Calculated properties

MACE-MPA-0 (machine-learned potential) gives B3N2P (space group No. 44) (applied [001]–[100] shear of +4.5%) a strain energy per atom of 7.048 meV atom⁻¹ and a shear stress of 6.315 GPa.

EAM (force field) gives TiWAl6 (space group C2/m) (-1.5% uniaxial strain along [010]) a strain energy per atom of 0.582 meV atom⁻¹ and a uniaxial normal stress (compression negative) of -0.753 GPa.

PBE predicts that Li6O2ClBr (space group No. 123) (uniaxial strain ∥ [001]: +3.6%) has a strain energy per atom of 2.846 meV atom⁻¹ and a uniaxial normal stress (compression negative) of 2.158 GPa.

PBEsol gives GeSi3O8 (space group Pmmm) (+2.25% shear strain between [001] and [100]) a strain energy per atom of 2.547 meV atom⁻¹ and a shear stress of 4.390 GPa.

PBEsol predicts that BaSrZr2O6 (space group No. 123) (applied [100]–[001] shear of +6.75%) has a strain energy per atom of 15.91 meV atom⁻¹ and a shear stress of 5.297 GPa.

PBE predicts that magnesium germanium nitride (MgGeN2) (space group No. 160) ((0001) in-plane biaxial strain of +1%) has a strain energy per atom of 2.260 meV atom⁻¹ and a half-trace of the in-plane stress tensor (compression negative) of 2.932 GPa.

Stillinger-Weber (force field) predicts that Cd2ZnSeTe2 (space group No. 156) (ε_biax = +1.6% in the (10-10) plane, all other strains zero) has a strain energy per atom of 5.199 meV atom⁻¹ and a half-trace of the in-plane stress tensor (compression negative) of 1.706 GPa.

PBE predicts that an isolated sheet of ScInNb2S4Se4 (+4% in-plane biaxial strain) has a strain energy per atom of 17.27 meV atom⁻¹ and a mean in-plane 2D stress (positive = tensile) of 1.805 N/m.

SevenNet-l3i5+D3(BJ) (machine-learned potential) gives zinc-blende indium phosphide ((001) in-plane biaxial strain of +1.2%) a strain energy per atom of 2.689 meV atom⁻¹ and a half-trace of the in-plane stress tensor (compression negative) of 1.391 GPa.

PBE gives SnSi5C6 (space group R3) (-2.25% uniaxial strain along [1-100]) a strain energy per atom of 7.769 meV atom⁻¹ and a uniaxial normal stress (compression negative) of -9.673 GPa.

GFN1-xTB (tight binding) gives MgAg6Cl8 (space group No. 225) ((110) in-plane biaxial strain of -1.6%) a strain energy per atom of 2.044 meV atom⁻¹ and a half-trace of the in-plane stress tensor (compression negative) of -0.925 GPa.

r2SCAN gives rutile TiO2 (space group P42/mnm) (-1.5% biaxial strain in the (001) plane) a strain energy per atom of 6.173 meV atom⁻¹ and a half-trace of the in-plane stress tensor (compression negative) of -6.083 GPa.

PET-OMAD-S (machine-learned potential) predicts that Ga4AlP2As3 (space group No. 160) ((0001) in-plane biaxial strain of -0.5%) has a strain energy per atom of 0.547 meV atom⁻¹ and a half-trace of the in-plane stress tensor (compression negative) of -0.813 GPa.

PBE gives BST50 (BaSrTi2O6) (space group No. 38) (uniaxial strain ∥ [010]: +3%) a strain energy per atom of 6.200 meV atom⁻¹ and a uniaxial normal stress (compression negative) of 5.196 GPa.

PET-OMat-S (machine-learned potential) predicts that TiMoSi4 (space group No. 22) (uniaxial strain ∥ [001]: +4.5%) has a strain energy per atom of 27.99 meV atom⁻¹ and a uniaxial normal stress (compression negative) of 13.64 GPa.

MACE-MPA-0 (machine-learned potential) predicts that Mg3SbBi (space group No. 156) (ε_biax = +1.6% in the (0001) plane, all other strains zero) has a strain energy per atom of 3.744 meV atom⁻¹ and a half-trace of the in-plane stress tensor (compression negative) of 1.302 GPa.